Calculated properties

| Compound | Theory | Remark | Result |
|---|---|---|---|
| hexagonal ThIr5 (10-10) deposited on trigonal GST (0001) | r2SCAN+rVV10 with HSE06 band edges | this method failed a lab check: a barrier's change between two metals on one substrate | electron barrier height 0.108 eV; hole barrier height 0.225 eV |
| cubic terbium monotelluride (100) deposited on rhombohedral IGZO (11-20) | r2SCAN+rVV10 with HSE06 band edges | this method failed a lab check: a barrier's change between two metals on one substrate; 4f levels left out | electron barrier height -0.149 eV; hole barrier height 3.14 eV |
| tetragonal hafnium dihydride (101) deposited on monoclinic AlGa3N4 (010) [wurtzite (11-20)] | r2SCAN+rVV10 with HSE06 band edges | this method failed a lab check: a barrier's change between two metals on one substrate | electron barrier height 1.32 eV; hole barrier height 2.41 eV |
| orthorhombic scandium monosilicide (111) deposited on tetragonal copper zinc germanium sulfide (001) | r2SCAN+rVV10 with HSE06 band edges | this method failed a lab check: a barrier's change between two metals on one substrate | electron barrier height 0.538 eV; hole barrier height 1.12 eV |
| 1L platinum ditelluride supported on AuIn2 (111) | r2SCAN+rVV10 with HSE06 band edges | this method failed a lab check: a barrier's change between two contacts, against spectra | electron barrier height 0.673 eV; hole barrier height -0.0216 eV |
| P63/mmc Ti2AlN(0001) on Fm-3m SnF3(111) | r2SCAN+rVV10 with HSE06 band edges | this method failed a lab check: a barrier's change between two metals on one substrate | electron barrier height 2.11 eV; hole barrier height 1.86 eV |
| hafnium oxide (100) (polar orthorhombic hafnia structure)–chromium (110) interface | r2SCAN+rVV10 with HSE06 band edges | - | electron barrier height 1.84 eV |
| tetragonal tantalum dioxide (100) deposited on orthorhombic SrN6 (011) | r2SCAN+rVV10 with HSE06 band edges | this method failed a lab check: a barrier's change between two metals on one substrate | electron barrier height 1.35 eV; hole barrier height 3.56 eV |